Calculated properties

According to r²SCAN, AlZr₄N₂S [P6̄m2, no. 187] has an imaginary part of the interband dielectric function at 0.5 eV of 49, an imaginary part of the interband dielectric function at 0.75 eV of 42, an imaginary part of the interband dielectric function at 1 eV of 36, an imaginary part of the interband dielectric function at 1.25 eV of 24, an imaginary part of the interband dielectric function at 1.5 eV of 22 and an imaginary part of the interband dielectric function at 2 eV of 18. At the r²SCAN level, K₃Y(BO₃)₂ [P3̄m1, no. 164] shows a number of 3p electrons per potassium atom in filled states of 6.0, a K 3p-band center vs. VBM (occupied states) of -12.54 eV, a number of 4d electrons per yttrium atom in filled states of 1.2, an Y 4d-band center vs. VBM (occupied states) of -3.24 eV, a number of 2p electrons per boron atom in filled states of 1.1 and a B 2p-band center vs. VBM (occupied states) of -4.22 eV. At the HSE level, LiH2PO3 [Pna21] shows a calculated minimum direct energy gap of 8.95 eV and a calculated band gap including spin-orbit coupling of 8.95 eV. According to r²SCAN, Ta₃Pd₇Au₂ [I4/mmm, no. 139] has a partial DOS of Ta 5d states at EF per eV and Ta atom of 1.00, a partial DOS of Pd 4d states at EF per eV and Pd atom of 0.14 and a partial DOS of Au 5d states at EF per eV and Au atom of 0.099. According to HSE, SrCaLaSbO₆ [Pc, no. 7] has a calculated electronic band gap of 5.72 eV. According to r²SCAN+rVV10, Sr₂Sb₃ [P2₁/c, no. 14] has an energy separation ΔE to the next valence band of 0.00 eV. According to r²SCAN, W2NiPt8 [C2/m] has a stiffness coefficient c46 of -2.9 GPa. According to r²SCAN, α-quartz-type GaAsO₄ has a mean Bader effective charge QB of Ga of 2.04 e, a mean Bader effective charge QB of As of 2.91 e and a mean Bader effective charge QB of O of -1.24 e. At the r²SCAN level, Ca₂AgGe₂Si [Fmmm, no. 69] shows a mean Bader effective charge QB of Ca of 1.42 e, a mean Bader effective charge QB of Ag of -0.68 e, a mean Bader effective charge QB of Ge of -0.84 e and a mean Bader effective charge QB of Si of -0.48 e. At the r²SCAN level, ZnInGaO₄ [Cmcm, no. 63] shows a Pugh ratio (K/G) of 2.77, a longitudinal wave velocity of 6.34 km/s, a transverse sound velocity of 3.13 km/s, a Debye velocity of 3.51 km/s, a Debye temperature of 458 K and a κph,min of 1.3 W/m-K. At the r²SCAN level, Ba3TeO6 [R-3] shows a K0 of 83 GPa. According to r²SCAN+U, ZnFeCrO4 [Imma] has a stiffness coefficient c44 of 91.2 GPa, a stiffness coefficient c55 of 88.3 GPa and a stiffness coefficient c66 of 56.3 GPa.